{"compound": "orthorhombic Na2PdN4O8", "space_group": "Pna2_1", "method": "r2SCAN", "effective hole mass parallel to b [m_0]": 8.2, "hole effective mass along the c axis [m_0]": 19}
{"compound": "monoclinic HfTl2Sb2O6", "space_group": "C2/m", "method": "r2SCAN+rVV10", "energy above the ground-state hull [meV/atom]": 88, "cohesive energy per atom [eV atom⁻¹]": 4.95, "theoretical density [g/cm³]": 8.05, "energy of formation including the spin-orbit interaction [eV atom⁻¹]": -1.822}
{"compound": "triclinic V2Se3", "space_group": "P-1", "method": "r2SCAN", "μ_0M_s [T]": 0.46}
{"compound": "Y6BiSe5", "space_group": "C2/m", "method": "r2SCAN+rVV10", "centroid of the occupied Se 4p PDOS (E_F = 0) [eV]": -5.21}
{"compound": "C12H16Br2O2", "space_group": "P-1", "method": "r2SCAN+rVV10", "electron effective mass at 14° from the b axis [m_0]": 6.6, "electron effective mass at 14° from the normal to the ab plane [m_0]": 10, "electron effective mass at 5° from the normal to the bc plane [m_0]": 32}
{"compound": "rhombohedral NbAlBa2S6", "space_group": "R-3m", "method": "HSE06", "calculated E_g^dir [eV]": 0.83, "calculated band gap with SOC [eV]": 0.82}
{"compound": "Sc4TaN5", "space_group": "Immm", "method": "r2SCAN", "elastic stiffness C44 [GPa]": 183, "elastic stiffness C55 [GPa]": 190, "elastic stiffness C66 [GPa]": 178}
{"compound": "rhombohedral GaCdSbTe", "space_group": "R3m", "method": "r2SCAN+rVV10 shifted to the HSE06 gap", "calculated offset of the absorption onset above the band gap [eV]": 0.07, "direct optical absorption onset E_onset at 10 μm⁻¹ [eV]": 2.10, "direct absorption coefficient at 589 nm [per μm]": 10, "photovoltaic efficiency limit of a 0.5 μm film from direct optical transitions [%]": 21.3}
{"compound": "trigonal ordered Ba0.5Sr0.5GaSi", "space_group": "P-3m1", "method": "r2SCAN", "lightness (L*)": 69, "CIELAB red-green coordinate a*": -5, "CIELAB b*": -2, "C* value in CIELAB color space": 5}
{"compound": "tetragonal ordered AuIn0.5Al0.5Te2", "space_group": "I-4", "method": "r2SCAN + spin-orbit coupling", "hole-band spin splitting [meV]": 1, "α (VB spin splitting) [eV Å]": 0.25, "spin-orbit-induced spin splitting in the conduction band [meV]": 7, "linear spin-splitting coefficient of the conduction band [eV Å]": 1.1}
{"compound": "cubic VMnRb2F6", "space_group": "Fm-3m", "method": "r2SCAN+U", "energy above the ground-state hull [meV/atom]": 2, "theoretical density [g/cm³]": 4.34}
{"compound": "tetragonal AlCuZr4", "space_group": "P4/mcc", "method": "r2SCAN", "μ_0M_s [T]": 0.053, "spin polarization P at the Fermi energy [%]": -4}
{"compound": "triclinic Mn8MgSi10O30", "space_group": "P1", "method": "HSE06", "calculated bandgap [eV]": 1.73}
{"compound": "beta-ferric molybdate", "method": "r2SCAN+U", "shortest Mo–O distance [angstrom]": 1.76, "shortest Fe–O distance [angstrom]": 1.97}
{"compound": "orthorhombic ZnRu2V", "space_group": "Cmcm", "method": "r2SCAN", "ε_2 at 0.5 eV excluding the intraband (Drude) term": 47, "ε_2 at 0.75 eV excluding the intraband (Drude) term": 39, "ε_2 at 1 eV excluding the intraband (Drude) term": 33, "ε_2 at 1.25 eV excluding the intraband (Drude) term": 36, "ε_2 at 1.5 eV excluding the intraband (Drude) term": 53, "ε_2 at 2 eV excluding the intraband (Drude) term": 47}
{"compound": "tetragonal Rh4LaAs3", "space_group": "P4/mmm", "method": "r2SCAN", "remark": "metallic, and in good metals electrons carry most of the heat", "bulk modulus divided by modulus of rigidity": 3.82, "longitudinal sound velocity [km/s]": 4.38, "v_t [km/s]": 1.93, "average sound velocity [km/s]": 2.18, "Debye temperature (Θ_D) [K]": 248, "minimum phonon thermal conductivity [W/(m·K)]": 0.67}
{"compound": "monoclinic GaCa2SbP", "space_group": "P2_1/m", "method": "r2SCAN+rVV10", "shortest Ga–P distance [angstrom]": 2.28, "shortest Ga–Sb distance [angstrom]": 2.66, "shortest Ca–P distance [angstrom]": 2.79}
{"compound": "Sc2IrZn", "space_group": "P4/mmm", "method": "r2SCAN", "reflectance at a wavelength of 450 nm [%]": 46, "reflectance at a wavelength of 550 nm [%]": 45, "reflectance at a wavelength of 633 nm [%]": 46, "reflectance at a wavelength of 650 nm [%]": 47}
{"compound": "α-cesium antimony chloride", "space_group": "P-3m1", "method": "r2SCAN+rVV10", "ΔE_f [eV atom⁻¹]": -1.72}
{"compound": "trigonal Ta2SnBa3O9", "space_group": "P-3m1", "method": "r2SCAN", "average QTAIM charge of Ba [e]": 1.61, "average QTAIM charge of Sn [e]": 1.48, "average QTAIM charge of Ta [e]": 2.94, "average QTAIM charge of O [e]": -1.35}
{"compound": "NiRhO2", "space_group": "Pmmm", "method": "r2SCAN+U", "average QTAIM charge of Ni [e]": 1.04, "average QTAIM charge of Rh [e]": 0.96, "average QTAIM charge of O [e]": -1.00}
{"compound": "tetragonal AgPt6V", "space_group": "P4/mmm", "method": "r2SCAN", "V 3d PDOS at E_F (states/eV/V atom)": 1.72, "Pt 5d PDOS at E_F (states/eV/Pt atom)": 0.97, "Ag 4d PDOS at E_F (states/eV/Ag atom)": 0.17}
{"compound": "rhombohedral Ir3Te2Se6", "space_group": "R-3", "method": "r2SCAN", "average volume per atom [Å^3/atom]": 21.6}
{"compound": "orthorhombic AlAu3Ca2", "space_group": "Fmmm", "method": "r2SCAN", "average volume of calcium atoms by Bader partitioning [Å3]": 13.7, "average volume of gold atoms by Bader partitioning [Å3]": 31.4, "average volume of aluminum atoms by Bader partitioning [Å3]": 12.5}